Simulation summary

r2SCAN with HSE06 band edges run on B20 RuSi, oxygen substituting for silicon, atoms exchanged with reservoirs of the pure elements (remark: an unsure finite-size correction; not checked against measurements) finished: formation energy (EF = Eg/2) = 1.47 eV, preferred defect charge q with the electron chemical potential at mid-gap = 0.00 e
scalar-relativistic PBE0 run on isolated neutral Ni–Br atom pair, head-on approach along the lowest potential curve found, at the stated c.m. energy (remark: not checked against measurements) finished: r_min at 1000 eV = 0.575 angstrom, r_min at 3000 eV = 0.3997 angstrom
r2SCAN-D4//ωB97X-D3(BJ) run on reaction SnBrI3(g) + e⁻ → SnI3⁺(g) + Br⁻(g) + e⁻ (remark: not checked against measurements) finished: thermodynamic energy threshold E_thr at 0 K = 7.24 eV
DFT (r2SCAN) run on a-InGaZnO (In:Ga:Zn = 2:3:1), O atom (bonded to 2 Ga and 1 Zn; 3.43 Å from the defect) at interstitial H (charge -1; as H on metal; nearest metals Ga at 1.5 Å, Ga at 1.9 Å, Ga at 3.1 Å, Ga at 3.6 Å and In at 3.8 Å) (remark: such values missed their lab check; a learned potential made the glass; usually not the lowest form at this charge; includes a lasting rearrangement of the glass) finished: ¹⁷O C_Q = 5.05 MHz, quadrupolar asymmetry = 0.77
ωB97M-V/SMD//B3LYP-D4 run on transition state in the aqueous cleavage of the Ti-N bond of Ti(OH)3-NHTi(OH)3 (a cluster model of the oxidised surface of a nitride of Ti) by water, 3 further explicit waters, in pure water, hydrolysis; at this point: Ti-N breaks finished: Wiberg bond index of the Ti–N bond to the leaving group = 0.07, IAO charge on the central Ti atom = 1.52 e, IAO charge on the leaving N = -0.91 e
HSE06 at r2SCAN's lattice run on monoclinic HfO2, indium substituting for hafnium paired with nitrogen substituting for oxygen, charge state +3, 3-fold coordinated O site, C1 symmetry finished: mean N–O distance (defect N to 2 O neighbours) = 1.347 angstrom
PBEsol on HSE06 geometries run on SiO2 on (110) silicon, O vacancy (charge 0; 5.5 Å into the amorphous SiO2 from the interface; nearest its centre are Si at 1.3 Å, Si at 1.4 Å and O at 2.4 Å) in a stack (remark: atoms' shifts narrowly missed their lab check; one small model of the interface) finished: defect-induced initial-state Si 2p core-level shift for one atom 1.3 Å from the defect center = 0.04 eV, defect-induced initial-state Si 2p core-level shift for one atom 1.4 Å from the defect center = 0.02 eV, change in O 1s binding energy on introducing the defect (initial-state model, 2-atom average at 2.4 Å from the defect centre) = 0.08 eV, initial-state O 1s BE shift due to the defect for the atom with the lower of 2 distinct values 2.5 Å from its center = 0.03 eV, defect-induced initial-state O 1s binding-energy shift for one atom 2.5 Å from the defect center (higher-valued of 2 site types at that distance) = 0.14 eV, change in O 1s binding energy on introducing the defect (initial-state model, 2-atom average at 2.6 Å from the defect centre) = 0.02 eV
rev-vdW-DF2 run on bare W(110), ordered monolayer of the thiol C7H8S (R-SH → RS* + ½ H2, R = benzyl), 3.54 molecules per nm², 1 per cell (remark: this kind of calculation missed its lab check; such changes were mostly too negative) finished: coating-induced work function change = -1.66 eV
transition-state theory on rev-vdW-DF2//r2SCAN+rVV10 run on amorphous Si3N4 with 4.3 NH2 and 4.3 NH per nm², dichlorobis(cyclopentadienyl)hafnium adsorbed on a full inhibitor layer of acetylacetone (enol) (bound by Hacac + NH2* → C5H7O2* + NH3; 3.4 per nm²), 1.16 nm² cell, gas at 10 Pa (remark: not checked against measurements; one patch of a glass that a learned potential made; the slab has a lower form; with estimated vibrations) finished: log10 θ_mol,eq (fractional, non-reactive) at 250 °C = -8.0
ωB97M-V//ωB97X-D3(BJ) run on reaction SiBr4(g) + SiH4(g) → SiH3SiBr3(g) + HBr(g) (remark: not checked against measurements) finished: enthalpy of reaction at 298 K = 77.1 kJ mol⁻¹, Gibbs free energy of reaction at 100 °C and 1 bar = 68.7 kJ mol⁻¹, Gibbs free energy of reaction at 200 °C and 1 bar = 66.5 kJ mol⁻¹, Gibbs free energy of reaction at 300 °C and 1 bar = 64.1 kJ mol⁻¹, Gibbs free energy of reaction at 400 °C and 1 bar = 61.7 kJ mol⁻¹
ωB97X-D3(BJ) run on intermediate in the gas-phase exchange of ligands between Ir(CH2CHCH2)(CO)3 and Si2H6 to give IrH(CO)3 and CH2CHCH2SiH2SiH3, singlet spin state, its reacting bonds limited to the old iridium–carbon and the new iridium–hydrogen finished: entropy minus the summed entropies of the isolated reactants, all at 1 bar and 298 K = -152.8 J/(mol K), length of the additional Ir-Si bond between the two reactants = 2.41 angstrom, Mayer bond order of the extra iridium–silicon bond connecting the two reactant fragments = 0.70, q_Hirshfeld (first reactant fragment) = 0.16 e
HSE06 ΔSCF on r2SCAN geometries run on hafnon (HfSiO4), missing silicon atom, charge -4, atom: O with 2 Hf at 1.93 to 1.97 Å, 1.7 Å from the defect (remark: such values missed their lab check) finished: ΔBE(O 1s) vs. defect-free bulk = -3.31 eV
DFT (r2SCAN) run on RhSi [Pnma], interstitial Cl (remark: not checked against measurements; a host atom left its site as it relaxed; may not be converged with the cell's size; may depend on the cell's size) finished: defect formation energy relative to the lowest-energy Cl site at the Rh-rich limit where a native defect becomes spontaneous = 4.60 eV, defect formation energy relative to the lowest-energy Cl site at the Si-rich limit where a native defect becomes spontaneous = 3.18 eV, formation energy relative to the most stable Cl site, at the midpoint of the chemical potential range = 3.05 eV
r2SCAN with a full core hole run on non-crystalline In-Ga oxide of metal composition In:Ga = 1:1, O atom (neighbours In at 2.17 Å (which has 5 O), In at 2.17 Å (5 O), In at 2.19 Å (6 O), In at 2.31 Å (6 O)), pristine structure from quench run 4, 1 eV line broadening, absolute energy scale set by the measured peak of ZnO (remark: such values missed their lab check; a learned potential made the glass) finished: oxygen K-edge XAS onset (0.25 Mb cross-section threshold) = 531.54 eV, absorption-weighted mean photon energy ⟨E⟩ at the O K edge from 528 to 548 eV = 538.24 eV, O K-edge XAS peak position (1st of 2 peaks) = 532.9 eV, E_peak (O K-edge XAS, 2nd of 2 peaks) = 539.6 eV
harmonic transition-state theory on rev-vdW-DF2 run on reaction Ru(EtCp)* → Ru* + (EtCp)* on Ru(0001) (remark: this method missed its lab check on barriers; DFT didn't follow the whole path) finished: log₁₀ of the forward rate constant kf (s⁻¹) at 200 °C = 2.5, log₁₀ of the forward rate constant kf (s⁻¹) at 300 °C = 4.1, log₁₀ of the forward rate constant kf (s⁻¹) at 400 °C = 5.3, log10(k_rev/s⁻¹) at 300 °C, per site at unit coverages = 4.3
DFT (r2SCAN) run on interstitial O atom at the coincidence interface formed by the Al3Sc(111) and Ti(0001) surfaces, lowest-energy site, 1 solute per 0.87 nm², 1:4 coincidence of surface cells, 0° rotation, Ti strained -1.6% and -1.6% (remark: an idealized interface, with no sites tried inside the Ti) finished: d_min(O-Ti) at the O solute = 1.90 angstrom, d_min(O-Sc) at the O solute = 1.92 angstrom, V_Vor(O solute) = 10.8 Å^3